First-principles data

- hexagonal AsMg2Ni3 (space group P6_3/mmc): PET-OMat-S (machine-learned potential) lowest ω_opt(Γ) (< 0 if imaginary) 95.44 1/cm
- monoclinic Mo2N4TaW (space group C2), neutral N vacancy (next to 3 Mo, 2 Ta and 1 W), 24-atom supercell, referenced to the pure elements: MS1 (remark: doubtful: it includes the strain energy of another functional's geometry) formation energy 0.86 eV
- orthorhombic AgBa2In4Zn3 (space group C222), Ga incorporated on the In sublattice (site 2 of 3), substituted fraction x = 1/12: HSE06 hybrid DFT energy of substitution 0.18 eV
- cubic RuTi3(1 1 0) surface (space group Fm-3m), 8.8 Å thin film: HSE06 hybrid DFT density of states within about 0.2 eV of the Fermi energy 0.474 states/eV per atom, near-EF spin polarization 22.28 %, largest atomic spin magnetic moment 1.433 μ_B
- cubic MnRhSnTi (space group F-43m), neutral Sn vacancy, simulation box of 32 atoms: HLE16 (remark: doubtful: the moment doesn't fit the electron count, so bands are partly filled on this k-mesh) total spin magnetic moment of the cell 25.32 μ_B, largest atomic spin magnetic moment 3.974 μ_B
- trigonal AsGa4In2P5 (space group P3m1), Pb incorporated on the Ga sublattice (site 2 of 4), 6.25% Pb substitution: GGA-PBEsol (remark: doubtful: the moment doesn't fit the electron count, so bands are partly filled on this k-mesh) total spin magnetic moment of the cell 0.556 μ_B, largest atomic spin magnetic moment 0.068 μ_B
- A-type O3Y2 (space group P-3m1), H incorporated on the O sublattice (6-fold site), 3.7% H substitution: DFT-LDA total spin magnetic moment of the cell 0.926 μ_B, largest atomic spin magnetic moment 0.097 μ_B
- Zr6AlAs2 (space group P-62m), (10-10) surface, 6.3 Å film: HSE06 hybrid DFT density of states within about 0.2 eV of the Fermi energy 0.821 states/eV per atom
- orthorhombic CGe9(1 0 0) surface (space group Imm2), 3.8 Å thin film: HSE06 hybrid DFT calculated minimum vertical band gap 1.333 eV
- CdHg2S3 (space group Cmc21), Cu substituting for Hg, 1 in 12: HISS largest atomic spin magnetic moment 0.504 μ_B
- In2Ga4PAs5 (space group Cm), neutral As vacancy (site 3 of 5), 36-atom cell: r2SCAN+D3(BJ)-ATM calculated largest gap near EF 0.488 eV, calculated occupied-unoccupied gap 0.000 eV
- skutterudite As12Fe4Pr, neutral As-on-Fe antisite defect, 34-atom supercell, referenced to the pure elements: vdW-DF2 (remark: doubtful: it includes the strain energy of another functional's geometry) formation energy 4.37 eV
- ZrSe2 (space group P63mc), sheet, 3 layers: LDA (VWN) (remark: doubtful: the gap is so narrow that the bands may be inverted) electron effective mass m* 0.36 m₀
- orthorhombic C4FeK2O4 (space group Fddd): HSE06 hybrid DFT calculated largest gap near EF 4.643 eV, calculated occupied-unoccupied gap 4.643 eV
- monoclinic CdCu2Se3SnTe (space group Cm): HSE06 hybrid DFT (remark: doubtful) calculated largest gap near EF 0.576 eV
- monoclinic Ag6P2STe7 (space group Pm): PET-OMat-S (machine-learned potential) ΔHf -0.02 eV/atom
- Hf15Te11Br (space group Cm): r2SCAN meta-GGA a 15.17 angstrom, b 11.25 angstrom, lattice constant c 10.71 angstrom
- BaPt4Al6 (space group P-6m2): MS1 density of states within about 0.4 eV of the Fermi energy 0.355 states/eV per atom
- tetragonal CS3Y4 (space group I4/mmm): mBEEF density of states within about 0.4 eV of the Fermi energy 0.291 states/eV per atom
- scheelite-type ScVO4 (space group I41/a), (101) surface, 13.2 Å film: HISS (remark: doubtful: it includes the strain energy of another functional's geometry) surface energy γ 0.87 J m-2
- monoclinic Ga2InSeTe2 (space group Cm), ultrathin sheet, 2 ML: r2SCAN+D3(BJ) hole effective mass mh* harmonically averaged over directions 0.482 m₀
- hexagonal NV2Zn (space group P6_3/mmc): r2SCAN+rVV10 atomic volume 11.4 Å3/atom
- orthorhombic CoNi6Pt5(0 0 1) surface (space group Immm), 5.6 Å thin film: GGA-PBEsol calculated E_gap 0.00 eV
- orthorhombic Al3CuPt4(1 0 0) surface (space group Fmmm), 4.0 Å thin film: HSE06 hybrid DFT calculated E_gap 0.00 eV
- YTi2Al4 (space group I4/mmm), (100) surface, 10.3 Å film: r2SCAN meta-GGA density of states within about 0.2 eV of the Fermi energy 0.989 states/eV per atom
- LaRhIn2 (space group Cmcm), (001) surface, 4.0 Å film: HISS calculated E_gap 0.00 eV
- HfV2Ga4 (space group I4/mmm), (101) surface, 4.0 Å film: r2SCAN+D3(BJ)-ATM+SOC WF 4.67 eV
- cubic BiCuZn(1 1 0) surface (space group F-43m), 10.9 Å thin film: PET-OMat-S (machine-learned potential) surface energy γ 0.44 J m-2
- Mg2TaN3 (space group C2/m), (010) surface, 13.9 Å film: r2SCAN meta-GGA average nearest-neighbour interatomic distance 2.073 angstrom, film thickness t from the outermost nuclear positions 12.54 angstrom, shortest interatomic contact 1.976 angstrom
- marcasite-type N2Ru, Au incorporated on the Ru sublattice, substituted fraction x = 1/8: r2SCAN+rVV10 density of states within about 0.4 eV of the Fermi energy 0.319 states/eV per atom
- orthorhombic Ni3RhTa2 (space group Amm2): MACE-MPA-0 (machine-learned potential) atomic volume 13.9 Å3/atom
- hexagonal Ag7PdPt (space group P-6): EAM (force field) atomic volume 16.6 Å3/atom